Relaxed structures from a DFT study of amorphous Ru72Al18C10; melt-quenched

They can include metastable forms, forms that only their symmetry keeps from distorting, and reference structures, such as a clean host or a free molecule. Many lattices were held, and may come from another functional. Learned potentials proposed many of the starting structures, and made any amorphous part.

A cell of the glass (25 Al, 14 C and 101 Ru atoms), relaxed in PBEsol with its volume free:
140
Lattice="12.2309 0 0 0 12.2309 0 0 0 12.2309" pbc="T T T"
Ru 0.039 4.87 0.325
Ru 5.579 6.074 0.387
Ru 10.06 10.016 0.412
Ru 1.466 0.756 0.459
Al 9.884 4.285 0.484
C 5.817 8.095 0.682
Ru 2.013 3.378 0.847
C 11.82 1.212 0.858
Ru 7.912 2.655 0.921
Al 3.264 5.613 0.883
Al 9.244 7.264 0.887
Ru 0.376 10.399 0.888
Ru 2.973 10.665 0.92
Ru 7.492 9.339 1.22
Ru 5.016 3.215 1.317
Al 5.548 11.255 1.271
Ru 3.853 8.127 1.37
Ru 8.174 11.745 1.358
Al 7.429 4.99 1.544
Ru 3.683 1.034 1.58
Ru 10.685 12.146 1.872
Ru 11.297 2.675 2.075
Ru 1.357 6.677 2.072
Ru 11.529 8.413 2.232
Ru 6.242 1.165 2.37
Ru 10.837 5.804 2.377
Ru 6.129 7.572 2.666
C 8.238 8.058 2.689
Ru 1.811 9.086 2.674
Ru 1.758 11.732 2.802
Al 0.584 4.377 2.948
Ru 5.143 5.281 2.862
Al 8.886 1.348 2.995
Ru 1.669 2.023 3.036
Ru 9.295 3.784 3.046
Ru 9.341 9.802 3.044
Ru 3.05 4.268 3.054
C 4.688 0.059 3.164
Ru 4.173 10.277 3.167
Ru 6.749 3.415 3.494
Ru 8.273 6.181 3.498
Al 11.802 10.521 3.518
Ru 6.906 10.999 3.535
C 0.014 6.927 3.584
C 5.828 9.285 3.705
Ru 3.687 7.496 3.824
Ru 4.202 1.93 3.951
Ru 11.963 0.731 4.102
Ru 10.191 7.543 4.292
Al 1.959 5.995 4.622
Ru 7.604 8.58 4.613
Al 6.812 1.121 4.916
Ru 11.871 2.996 4.87
C 11.942 6.371 4.899
Ru 0.465 8.559 4.927
C 8.586 10.353 4.882
Ru 9.521 12.08 4.933
Ru 10.252 5.072 5.019
Ru 5.942 6.425 4.958
Al 2.51 10.016 4.979
Ru 2.242 0.519 5.112
Ru 9.086 2.58 5.271
Ru 2.219 3.31 5.296
Al 4.873 4.015 5.349
Ru 4.737 11.851 5.278
Ru 4.987 8.982 5.504
Ru 10.36 9.647 5.632
Al 7.733 4.641 5.651
Ru 0.08 11.292 5.998
Ru 6.981 10.74 6.084
Ru 0.412 5.028 6.307
Ru 8.577 6.87 6.307
C 10.553 3.485 6.388
Ru 3.616 5.841 6.505
C 5.132 7.229 6.573
Ru 11.241 7.272 6.668
Ru 11.013 1.374 6.776
Ru 3.935 1.899 6.792
Ru 6.528 2.884 6.869
Ru 1.672 7.478 6.925
C 3.438 12.121 6.88
Al 8.435 0.857 7.075
Al 1.318 1.372 7.211
Ru 6.826 8.443 7.279
Ru 2.164 10.475 7.427
Ru 6.066 0.427 7.482
Ru 6.235 5.739 7.47
Ru 10.168 11.312 7.494
Ru 4.731 10.504 7.608
Al 10.152 5.381 7.746
Ru 2.156 3.741 7.762
Ru 11.963 9.348 7.847
Ru 9.368 8.739 7.885
Ru 9.36 3.07 8.04
Ru 4.254 7.887 8.213
Ru 4.585 4.005 8.324
Ru 7.836 10.735 8.44
Ru 12.068 3.133 8.565
Ru 0.133 11.859 8.617
Ru 0.539 5.795 8.7
Ru 3.243 0.171 8.955
Ru 2.998 5.88 9.018
Ru 8.199 6.768 9.016
Ru 7.082 3.765 9.138
C 1.122 10.144 9.136
Ru 1.756 8.238 9.327
Ru 10.462 1.258 9.421
C 8.782 4.84 9.387
Ru 10.988 7.411 9.366
Ru 7.789 1.08 9.516
Al 5.181 1.858 9.5
Al 6.264 9.011 9.547
Ru 5.809 11.609 9.749
Al 5.778 6.038 9.929
Ru 3.68 9.938 9.86
Al 9.82 11.087 9.953
Al 1.196 1.344 10.089
Ru 10.67 4.733 10.172
Al 1.406 3.918 10.452
Ru 11.802 9.626 10.523
Al 9.276 8.616 10.629
Ru 8.934 2.926 10.733
Ru 3.955 7.523 10.846
Ru 1.666 11.096 10.834
Ru 3.874 4.559 10.913
C 11.843 6.128 10.923
Ru 1.659 6.321 11.201
Ru 3.37 2.143 11.284
Ru 8.038 5.34 11.285
Ru 7.703 10.759 11.283
Al 6.234 3.517 11.444
Ru 7.179 7.755 11.418
Ru 4.042 12.032 11.411
Ru 11.621 2.464 11.513
Ru 11.487 12.03 11.553
Ru 9.206 0.779 11.724
Ru 5.255 9.63 11.749
Ru 6.454 0.822 11.922
Al 1.891 8.653 12.029
Ru 11.693 7.714 12.093

A cell of the glass (25 Al, 14 C and 101 Ru atoms), relaxed in PBEsol with its volume free:
140
Lattice="12.2279 0 0 0 12.2279 0 0 0 12.2279" pbc="T T T"
Ru 7.597 3.611 0
Ru 0.14 4.61 0.017
Ru 0.068 1.776 0.214
Ru 2.898 1.919 0.224
Ru 6.989 8.953 0.312
Al 10.927 11.779 0.3
Ru 7.757 6.496 0.435
Al 8.261 1.209 0.452
Ru 3.406 6.279 0.552
Al 11.679 9.081 0.562
Ru 6.199 11.548 0.753
Al 10.323 3.038 1.082
Ru 4.389 3.867 1.126
Al 10.593 6.722 1.112
Ru 4.419 9.66 1.192
Ru 8.723 10.922 1.167
Al 3.337 11.906 1.241
Ru 0.903 7.049 1.258
Ru 0.956 0.208 1.823
Ru 1.519 9.847 1.82
Al 5.615 1.765 1.966
Al 2.007 4.184 1.984
Ru 9.036 4.959 2.015
Ru 5.503 7.427 2.022
Al 6.454 4.946 2.084
Ru 9.385 8.717 2.063
Ru 10.085 0.803 2.381
Ru 11.789 4.994 2.518
Al 2.97 7.933 2.506
Ru 11.216 10.568 2.574
Ru 3.216 1.931 2.795
Ru 7.815 2.694 2.832
Ru 7.461 0.112 2.856
Al 6.911 9.568 2.852
Ru 3.894 5.674 3.025
Ru 7.975 7.09 3.014
Ru 5.178 11.419 3.029
Ru 11.616 7.918 3.209
Ru 0.673 2.534 3.476
Ru 10.324 3.246 3.609
C 0.675 10.356 3.662
Ru 2.646 11.257 3.725
Ru 1.367 6.241 3.821
C 11.182 1.437 3.876
Ru 5.231 3.691 3.862
Ru 4.497 9.23 4
Ru 9.057 10.688 4.017
Ru 10.067 5.829 4.237
Ru 7.787 4.84 4.287
Ru 0.275 12.225 4.314
Ru 5.396 1.273 4.419
Ru 5.9 6.453 4.512
Al 8.923 1.222 4.62
Ru 1.855 8.906 4.554
Ru 2.617 3.958 4.737
Ru 12.186 4.419 5.004
Al 9.423 8.262 5
Ru 2.598 1.263 5.09
C 4.396 5.076 5.112
Ru 11.637 9.688 5.211
Ru 6.965 11.583 5.222
Ru 3.45 6.971 5.316
Ru 6.858 8.849 5.316
Ru 7.099 2.803 5.512
Ru 11.818 7.138 5.596
Ru 4.37 11.576 5.647
Ru 11.46 1.93 5.853
Ru 9.497 3.758 5.956
Al 10.541 11.744 6.006
C 0.936 0.896 6.091
Ru 1.834 11.172 6.198
Al 4.429 2.716 6.302
C 5.592 10.06 6.259
Ru 1.44 5.791 6.493
Ru 3.657 9.232 6.543
Ru 7.511 5.378 6.672
Ru 8.653 10.173 6.709
Ru 10.006 6.057 6.867
Ru 5.998 0.933 7.036
Ru 8.735 1.159 7.039
Al 1.686 2.949 6.951
Ru 5.526 7.229 6.977
Ru 1.166 8.559 6.977
Ru 3.891 4.933 7.118
C 7.961 2.979 7.326
Ru 8.263 7.664 7.436
Ru 11.725 4.151 7.514
Ru 3.35 0.718 7.611
Ru 10.669 8.695 7.639
C 5.76 5.457 7.726
Al 3.017 7.165 7.963
Ru 4.958 10.972 8.029
Ru 0.765 0.687 8.067
Ru 6.197 3.572 8.117
Al 6.573 9.225 8.075
Al 0.09 10.555 8.069
Ru 12.132 6.665 8.319
Al 10.701 1.898 8.446
Ru 10.176 11.514 8.491
Al 7.558 11.739 8.487
Ru 9.145 4.058 8.638
Ru 2.545 10.608 8.613
Ru 1.744 4.814 8.804
Ru 3.484 2.921 8.979
Ru 4.411 8.751 9.298
C 11.696 8.35 9.379
Ru 8.829 9.45 9.35
Ru 5.153 0.71 9.519
Ru 4.908 5.897 9.473
Ru 9.661 6.803 9.467
Ru 7.572 1.96 9.836
Ru 1.342 8.976 9.799
Ru 11.446 4.795 9.855
Ru 0.65 2.702 9.953
Al 7.457 5.346 9.95
Ru 2.437 0.569 10.078
Ru 7.058 7.736 10.202
Ru 11.75 0.348 10.288
Ru 2.532 6.811 10.358
Ru 6.478 10.525 10.436
C 8.622 3.638 10.543
Ru 11.164 9.939 10.472
Al 5.381 3.57 10.567
C 6.911 0.29 10.723
C 3.919 1.863 10.688
Ru 9.006 11.833 10.763
Ru 10.173 2.457 10.886
Al 3.967 10.771 10.91
Ru 11.858 7.053 11.022
Ru 2.745 4.323 11.159
C 8.367 10.068 11.47
Ru 9.734 5.116 11.609
Ru 4.84 7.964 11.555
Ru 9.314 8.27 11.601
Al 1.198 11.07 11.559
Ru 5.67 1.506 11.82
C 1.399 3.061 11.855
Ru 5.655 5.629 11.934
C 1.537 6.027 11.865
Ru 2.442 8.719 12.027

A cell of the glass (25 Al, 14 C and 101 Ru atoms), relaxed in PBEsol with its volume free:
140
Lattice="12.2324 0 0 0 12.2324 0 0 0 12.2324" pbc="T T T"
Al 8.04 4.18 0.217
Ru 11.656 1.454 0.3
Ru 3.807 2.966 0.252
Ru 0.364 5.976 0.481
Ru 4.267 8.224 0.487
Al 0.067 8.591 0.662
Ru 3.171 5.48 0.776
Ru 10.456 4.257 0.934
Ru 5.635 5.148 0.862
Ru 1.359 3.611 0.971
Ru 10.261 7.066 1.031
Al 1.827 0.988 1.071
Ru 0.501 11.072 1.228
Ru 5.897 0.018 1.349
Ru 9.22 1.769 1.424
Ru 6.299 2.776 1.568
Ru 3.483 10.8 1.563
Ru 8.504 11.218 1.828
C 7.489 1.003 1.909
Al 2.231 7.389 1.894
Al 8.144 8.596 1.886
Ru 5.891 9.837 1.893
Ru 6.015 7.157 2.064
Ru 10.571 9.657 2.124
Ru 3.961 1.256 2.292
Ru 8.368 5.891 2.294
Al 11.577 2.639 2.529
Ru 4.133 3.809 2.54
Ru 10.76 0.01 2.558
Al 8.428 3.438 3.038
Ru 1.447 5.195 2.988
Ru 1.608 9.499 2.954
Ru 10.915 5.272 3.074
Ru 12.176 7.468 3.057
Ru 4.021 8.659 3.137
Ru 1.808 2.443 3.196
Ru 1.971 12.008 3.417
Ru 6.283 4.745 3.506
Ru 3.893 6.12 3.599
Ru 9.713 7.674 3.649
C 6.008 8.588 3.561
Al 4.983 11.543 3.733
Ru 7.54 0.35 3.807
Ru 5.712 2.225 3.935
Ru 9.445 10.65 4.208
Ru 7.281 7.173 4.326
Ru 12.066 10.74 4.3
C 10.466 0.256 4.531
Ru 0.108 1.152 4.607
Ru 10.097 2.392 4.603
C 0.521 8.814 4.618
Ru 6.965 9.948 4.602
Ru 0.225 3.84 4.693
Ru 2.892 3.937 4.847
Ru 3.557 1.309 4.897
C 4.782 4.773 4.862
Ru 9.091 5.103 4.852
Ru 2.028 7.492 4.94
Ru 3.063 10.232 5.003
C 8.621 8.787 5.081
Al 11.422 6.232 5.432
Al 5.026 7.97 5.413
Ru 7.567 2.744 5.688
Ru 11.009 8.71 5.71
Ru 5.997 0.725 5.938
Ru 9.022 0.438 6.023
C 9.304 3.54 6.059
Al 6.614 5.516 6.097
C 3.997 11.866 6.071
Ru 5.035 3.168 6.188
Al 1.456 12.086 6.173
Ru 1.635 2.358 6.43
Ru 8.934 7.259 6.394
Ru 5.36 10.377 6.377
Ru 4.076 5.818 6.451
Al 11.073 11.172 6.523
Ru 1.032 9.551 6.599
Ru 1.327 4.987 6.668
Ru 11.02 4.099 6.806
C 2.309 6.801 6.808
Ru 8.858 9.942 6.759
Ru 11.602 1.365 7.245
Ru 3.417 8.462 7.238
Ru 0.345 7.229 7.404
Ru 4.007 1.183 7.589
Ru 8.538 4.756 7.573
Ru 3.045 10.884 7.583
Al 7.217 11.649 7.679
Ru 9.2 2.14 7.852
Al 3.168 3.835 7.955
Ru 6.378 2.026 8.135
Ru 7.318 8.452 8.106
C 8.327 6.7 8.247
Ru 5.647 4.416 8.398
Al 5.21 7.119 8.421
Ru 10.952 9.039 8.388
Ru 10.398 6.334 8.451
Ru 0.665 3.383 8.639
Ru 1.719 1.06 8.67
Al 0.415 11.231 8.67
Ru 2.603 6.465 8.803
Ru 5.36 10.012 8.819
Ru 10.071 11.62 8.777
Ru 10.565 3.924 9.21
Al 1.187 8.712 9.29
Ru 8.199 0.879 9.601
Al 7.939 3.541 9.69
Al 11.434 1.321 9.838
Ru 0.441 5.852 9.785
Ru 7.211 5.977 9.788
Ru 7.9 10.435 9.764
Al 3.315 11.557 9.84
Ru 5.76 0.211 9.875
Ru 4.062 2.296 9.854
C 4.336 4.384 9.865
C 9.823 9.838 9.917
Ru 8.903 7.882 9.992
Ru 3.599 8.714 10.006
Ru 2.499 4.583 10.658
Ru 11.302 7.594 10.745
Al 6.279 8.393 10.728
Ru 4.697 6.201 10.829
Ru 11.599 10.177 10.805
Ru 9.701 5.586 10.935
Ru 1.714 2.213 10.973
Ru 5.9 3.769 11.013
Ru 1.133 12.098 11.073
Ru 9.677 2.55 11.203
Ru 12.007 3.875 11.231
Al 2.187 7.115 11.346
C 5.368 1.741 11.373
Ru 4.946 10.399 11.64
Ru 9.57 12.095 11.561
Ru 7.307 1.446 11.818
Al 2.285 9.957 11.793
Ru 3.895 0.473 11.905
Ru 9.368 9.379 12
Al 7.267 10.937 11.97
C 11.545 11.77 12.031
Ru 7.708 6.869 12.17
